First-principles data

LDA run on cubic NpZn3 (Pm-3m, No. 221) (remark: not the ground state) finished: density of states within about 0.4 eV of the Fermi level = 2.507 states/eV per atom, largest spin moment on one atom = 3.524 μB
SOGGA run on trigonal Sr3Ag2Zn2Sb4 (P-3m1, No. 164) finished: density of states within about 0.4 eV of the Fermi level = 0.115 states/eV per atom, shear modulus (Hill average) = 20.66 GPa, Young's modulus (Hill average) = 54.35 GPa, elastic constant C11 = 104.6 GPa, elastic constant C12 = 44.17 GPa, elastic constant C13 = 28.55 GPa
PBEsol run on orthorhombic NaTi2O4 (Pnma, No. 62) finished: density of states within about 0.4 eV of the Fermi level = 0.505 states/eV per atom, spin polarisation near the Fermi level = 41.07 %, largest spin moment on one atom = 0.318 μB
PBEsol run on tetragonal VCoGe (P42/mmc, No. 131) finished: density of states within about 0.4 eV of the Fermi level = 0.946 states/eV per atom, energy relative to the F-43m order = 283.7 meV/atom